harmonic transition-state theory on optB88-vdW//rev-vdW-DF2 gives the reaction Co(C2H5)Cl* + H* → CoCl* + C2H6* on Co(0001) (remark: the same calculation in rev-vdW-DF2 missed its lab check on barriers; the saddle is only one stage's, and another may be higher; DFT didn't follow the whole path) a log10 of the forward rate constant in s⁻¹ at 200 °C, per site at unit coverages of 6.3, a log10 of the forward rate constant in s⁻¹ at 300 °C, per site at unit coverages of 7.6, a log10 of the forward rate constant in s⁻¹ at 400 °C, per site at unit coverages of 8.5 and a log10 of the reverse rate constant in s⁻¹ at 300 °C, per site at unit coverages of 7.2. harmonic transition-state theory on RPBE//rev-vdW-DF2 predicts that the reaction NiCl* → Ni* + Cl* on Al/Ni-terminated NiAl(110) precovered with 6.4 CH per nm² (0.94 nm² of surface per periodic cell) (remark: the surface itself rearranges; the layer rearranges into a lower form than its reference; the layer has a lower arrangement that the search missed; counts from the reactant's rearranged layer) has a log10 of the rate constant of the forward reaction in s⁻¹ at 200 °C of 9.3, a log10 of the rate constant of the forward reaction in s⁻¹ at 300 °C of 9.8 and a log10 of the rate constant of the forward reaction in s⁻¹ at 400 °C of 10.2. harmonic transition-state theory on optB88-vdW//rev-vdW-DF2 gives Rh(C2H5)Cl2* → RhCl2* + C2H5* on Al/Rh-terminated RhAl(110) (remark: the same calculation in rev-vdW-DF2 missed its lab check on barriers) a log10 of the rate constant of the forward reaction in s⁻¹ at 200 °C of 3.7, a log10 of the rate constant of the forward reaction in s⁻¹ at 300 °C of 5.3, a log10 of the rate constant of the forward reaction in s⁻¹ at 400 °C of 6.3 and a log10 of the reverse rate constant in s⁻¹ at 300 °C, per site at unit coverages of 4.1. harmonic transition-state theory on rev-vdW-DF2 gives *CH3C(CH3)N → *CH3C(CH2)N + *H on CoSi2(111) (Si-terminated) (remark: this method missed its lab check on barriers) a log10 of the rate constant of the forward reaction in s⁻¹ at 200 °C of -1.8, a log10 of the rate constant of the forward reaction in s⁻¹ at 300 °C of 0.6, a log10 of the rate constant of the forward reaction in s⁻¹ at 400 °C of 2.3 and a log10 of the reverse rate constant in s⁻¹ at 300 °C, per site at unit coverages of 1.0. harmonic transition-state theory on RPBE//rev-vdW-DF2 predicts that the reaction Rh(Me-amd)(CO)2* + H* → Rh(CO)2* + HMe-amd* on Rh(111) (HMe-amd: N,N'-dimethylacetamidine, Me-amd: N,N'-dimethylacetamidinate) (remark: DFT didn't follow the whole path) has a log10 of the forward rate constant in s⁻¹ at 200 °C, per site at unit coverages of 6.0, a log10 of the forward rate constant in s⁻¹ at 300 °C, per site at unit coverages of 7.4, a log10 of the forward rate constant in s⁻¹ at 400 °C, per site at unit coverages of 8.3 and a log10 of the reverse rate constant in s⁻¹ at 300 °C, per site at unit coverages of 10.4. harmonic transition-state theory on r2SCAN+rVV10//rev-vdW-DF2 predicts that the reaction CH3NCCH* + O* → CH2NCCH* + OH* on the Ru(10-11) surface (remark: the same calculation in rev-vdW-DF2 missed its lab check on barriers) has a log10 of the forward rate constant in s⁻¹ at 200 °C, per site at unit coverages of -4.6, a log10 of the forward rate constant in s⁻¹ at 300 °C, per site at unit coverages of -1.6, a log10 of the forward rate constant in s⁻¹ at 400 °C, per site at unit coverages of 0.5 and a log10 of the reverse rate constant in s⁻¹ at 300 °C, per site at unit coverages of 3.3. harmonic transition-state theory on rev-vdW-DF2 predicts that *MoN(CO) → *MoN + *CO on β-Mo2N(001) (Mo/N-terminated) (remark: this method missed its lab check on barriers; the saddle is mainly another motion than the bond's breaking) has a log10 of the rate constant of the forward reaction in s⁻¹ at 200 °C of 10.3, a log10 of the rate constant of the forward reaction in s⁻¹ at 300 °C of 10.8, a log10 of the rate constant of the forward reaction in s⁻¹ at 400 °C of 11.1 and a log10 of the reverse rate constant in s⁻¹ at 300 °C, per site at unit coverages of 10.6. harmonic transition-state theory on RPBE//rev-vdW-DF2 predicts that the reaction Ir(EtCp)(CO)2* + O* → Ir(EtCp)(CO)* + CO2* on Ir(111) (remark: only an estimate, as no saddle converged) has a log10 of the forward rate constant in s⁻¹ at 200 °C, per site at unit coverages of 11.3, a log10 of the forward rate constant in s⁻¹ at 300 °C, per site at unit coverages of 11.8, a log10 of the forward rate constant in s⁻¹ at 400 °C, per site at unit coverages of 12.2 and a log10 of the reverse rate constant in s⁻¹ at 300 °C, per site at unit coverages of 2.2. harmonic transition-state theory on RPBE//rev-vdW-DF2 predicts that the reaction AlH3I* + TiI3* → TiHI3* + AlH2I* on the Al-terminated Al3Ti(110) surface has a log10 of the forward rate constant in s⁻¹ at 200 °C, per site at unit coverages of 9.8, a log10 of the forward rate constant in s⁻¹ at 300 °C, per site at unit coverages of 10.3, a log10 of the forward rate constant in s⁻¹ at 400 °C, per site at unit coverages of 10.6 and a log10 of the reverse rate constant in s⁻¹ at 300 °C, per site at unit coverages of 7.4. harmonic transition-state theory on r2SCAN+rVV10//rev-vdW-DF2 gives dissociation of adsorbed SiCl2F into adsorbed SiCl2 and an adsorbed F atom on Si-terminated PtSi(011) (axes b < a < c) (remark: the same calculation in rev-vdW-DF2 missed its lab check on barriers) a log10 of the rate constant of the forward reaction in s⁻¹ at 200 °C of 4.7, a log10 of the rate constant of the forward reaction in s⁻¹ at 300 °C of 6.1, a log10 of the rate constant of the forward reaction in s⁻¹ at 400 °C of 7.1 and a log10 of the reverse rate constant in s⁻¹ at 300 °C, per site at unit coverages of 4.2. harmonic transition-state theory on RPBE//rev-vdW-DF2 predicts that the reaction cyclo[C(CHCH2)CHCHCHCHCH]* + O* → cyclo[C(CHCH)CHCHCHCHCH]* + OH* on Mo(110) has a log10 of the forward rate constant in s⁻¹ at 200 °C, per site at unit coverages of -1.2, a log10 of the forward rate constant in s⁻¹ at 300 °C, per site at unit coverages of 1.3, a log10 of the forward rate constant in s⁻¹ at 400 °C, per site at unit coverages of 3.1 and a log10 of the reverse rate constant in s⁻¹ at 300 °C, per site at unit coverages of 8.6. harmonic transition-state theory on rev-vdW-DF2 predicts that the reaction Ni(iPr-dad)2* → Ni(CH3CH(CH2)NCHCHNCH(CH3)CH3)(iPr-dad)* + H* on Ni-terminated δ-Ni2Si(100) (axes b < a < c) (iPr-dad: 1,4-diisopropyl-1,4-diazabutadiene) (remark: this method missed its lab check on barriers; the barrier may be too low, as DFT didn't follow the whole path) has a log10 of the rate constant of the forward reaction in s⁻¹ at 200 °C of 3.3, a log10 of the rate constant of the forward reaction in s⁻¹ at 300 °C of 4.9, a log10 of the rate constant of the forward reaction in s⁻¹ at 400 °C of 6.1, a log10 of the reverse rate constant in s⁻¹ at 300 °C, per site at unit coverages of -3.0 and a log10 of the probability of reaction per surface impingement from the gas at 300 °C of 0.0.